Calculated properties

Task: estimate the r²SCAN+rVV10 result for ReOCl3 (C2/m).
Answer: bulk modulus 34 GPa

Q: What does r²SCANh give for TaLuSr2O6 (I4/m)?
A: The volume is 14 Å³ per atom.

Q: What does r²SCAN+rVV10 give for MoKrI3 (P63/mmc)?
A: The volume is 38 Å³ per atom.

Q: What does r²SCAN give for CsCrSe2O8 (P-3)?
A: The volume is 16 Å³ per atom.

Task: estimate the HSE06 result for Bi2O2S (Pnnm).
Answer: net moment 0.0 μB per atom

Q: What does r²SCAN give for YMnAl (P-62m)?
A: The density is 4.40 g/cm³, the energy above competing phases is 56 meV/atom, the cohesive energy is 3.97 eV/atom and the states at Fermi level is 0.30 per eV per atom.

Task: estimate the r²SCAN result for NiPbF6 (R-3).
Answer: energy of formation -2.2 eV per atom

Q: What does PBE give for Ga3Sr (P63/mmc) (non-spin-polarized)?
A: The volume is 24 Å³ per atom.

Q: What does r²SCAN give for Cu2Be (P4122) (no spin)?
A: The shear modulus is 62 GPa and the Young's modulus is 164 GPa.

Q: What does r²SCAN+U give for VInO3 (R3c)?
A: The volume is 11 Å³ per atom.

Task: estimate the r²SCAN result for IrCoTi2 (Fm-3m) (non-spin-polarized).
Answer: energy of formation -0.6 eV per atom

As measured, TaTe2 (C2/m) has a density of 9.4 g/cm³.
Q: What does r²SCAN+D4 give for tantalum ditelluride (TaTe2) (P-3m1)?
A: The density is 8.65 g/cm³, the energy above competing phases is 36 meV/atom and the states at Fermi level is 0.62 per eV per atom.

Task: estimate the r²SCAN result for MnNiBa2O6 (R-3m).
Answer: energy of formation -2.2 eV per atom

Q: What does r²SCAN+U give for MoCrCl6 (P-62m)?
A: The energy of formation is -1.3 eV per atom.

Task: estimate the r²SCAN result for Ni2NbNaSb2 (I-42d).
Answer: calculated band gap 0.5 eV

Q: What does r²SCAN give for 2H-niobium disulphide (P63/mmc)?
A: The net moment is 0.0 μB per atom.

Task: estimate the r²SCAN result for OsCaCs2H6 (Fm-3m).
Answer: net moment 0.0 μB per atom

Q: What does r²SCAN+rVV10 give for NaAsS2 (P21/c)?
A: The net moment is 0.0 μB per atom.

Q: What does PBE give for CePt2Be2 (P-3m1)?
A: The volume is 18 Å³ per atom.

Task: estimate the HSE06 result for AgTlS (P21/m).
Answer: calculated band gap 1.0 eV

Q: What does PBE give for Au4Rb3Cs (Pm-3m)?
A: The net moment is 0.0 μB per atom.

Q: What does r²SCAN+U give for MnZrV2O8 (C2/m)?
A: The net moment is 0.0 μB per atom.

Q: What does r²SCAN give for AgTl3 (Pm-3m)?
A: The volume is 26 Å³ per atom.

Q: What does r²SCAN give for Al6Fe6Zr (Immm)?
A: The density is 5.48 g/cm³, the energy above competing phases is -13 meV/atom, the cohesive energy is 4.60 eV/atom and the states at Fermi level is 0.45 per eV per atom.

Task: estimate the r²SCAN result for Ga2Ce3B12 (Cmmm).
Answer: energy of formation -0.6 eV per atom

Task: estimate the r²SCAN result for YLa2P2 (I4/mmm).
Answer: energy of formation -1.4 eV per atom

Task: estimate the r²SCAN result for Fe8H (I-4m2).
Answer: net moment 2.3 μB per atom

Q: What does rev-vdW-DF2 give for KMgSb (P4/nmm)?
A: The calculated band gap is 1.3 eV.

Task: estimate the PBE result for Cs2PdSb2 (Cmcm).
Answer: net moment 0.0 μB per atom

Task: estimate the r²SCAN+rVV10 result for Nb3SeBr7 (P3m1).
Answer: calculated band gap 0.9 eV

Q: What does r²SCAN give for KAlICl3 (P21/c)?
A: The energy of formation is -1.8 eV per atom.

Task: estimate the DD-r²SCANH with spin-orbit coupling result for CdIn2O4 (Imma).
Answer: excess of the least direct gap over the band gap by DD-r2SCANH 0.00 eV